First-principles data

PBE predicts that Sc$_3$Ru$_3$BP$_2$ in P$\bar{6}$2m, no. 189 has a formation energy of -1.1 eV per atom.
r2SCAN+rVV10 predicts that Ra$_2$AuBi in Fm$\bar{3}$m, no. 225 has a formation energy of -0.9 eV per atom.
r2SCAN predicts that Mn$_5$FeO$_8$ in I$\bar{4}$m2, no. 119 has a formation energy of -2.0 eV per atom.
r2SCAN gives CsVWO$_6$ in Imma, no. 74 a formation energy of -2.4 eV per atom.
PBE predicts that LiTl$_3$SiS$_4$ in R3m, no. 160 has a formation energy of -0.6 eV per atom.
r2SCAN predicts that BaCaAl4O8 in Imm2 has a formation energy of -3.3 eV per atom.
r2SCAN gives Ca$_4$EuO$_5$ in I4/mmm, no. 139 a formation energy of -3.2 eV per atom.
rev-vdW-DF2 gives LiBa$_4$N$_3$ in R3m, no. 160 a formation energy of -0.5 eV per atom.
r2SCAN gives Li$_2$Cr$_3$O$_6$ in C2/m, no. 12 a formation energy of -2.3 eV per atom.
HSE06+D3 predicts that LaOSe in Cmce, no. 64 has a formation energy of -2.8 eV per atom.
HSE06 gives Rb2BiTaO6 in Fm-3m a formation energy of -1.8 eV per atom.
r2SCAN predicts that Cd$_3$Ni$_4$O$_8$ in R$\bar{3}$m, no. 166 has a formation energy of -1.1 eV per atom.
r2SCAN gives LiCoNiSi in F$\bar{4}$3m, no. 216 a formation energy of -0.4 eV per atom.
r2SCAN predicts that Co$_2$Pt in Cmcm, no. 63 has a formation energy of -0.1 eV per atom.
r2SCAN+U+rVV10 gives MoCl3 in Fddd a formation energy of -1.3 eV per atom. In the lab, MoCl3 (α, C2/m) shows a formation enthalpy of -403.3 kJ/mol (298.15 K).
r2SCAN gives CoB$_2$ in P6/mmm, no. 191 a formation energy of 0.1 eV per atom.
r2SCAN gives LiLuO2 in P21/c a formation energy of -3.1 eV per atom.
PBE gives L21 Cu$_2$TiIn a formation energy of -0.1 eV per atom.
r2SCAN+U predicts that Ca$_4$FeO$_5$ in Cm, no. 8 has a formation energy of -2.9 eV per atom.
r2SCAN gives MnFe$_2$O$_4$ in R3m, no. 160 a formation energy of -1.8 eV per atom. In experiments on MnFe2O4 (spinel, Fd-3m), the formation enthalpy is -293.5 kcal/mol (298 K, galvanic cell EMF).
r2SCAN predicts that NiMo$_2$O$_7$ in C2/c, no. 15 has a formation energy of -1.9 eV per atom.
r2SCAN predicts that NaAlMo$_2$O$_8$ in P$\bar{3}$m1, no. 164 has a formation energy of -2.4 eV per atom.
r2SCAN+rVV10 predicts that In(OH)3·H2O in Pc has a formation energy of -1.3 eV per atom.
r2SCAN+rVV10 gives Cs$_2$Cd$_7$Te$_8$ in C222, no. 21 a formation energy of -0.6 eV per atom.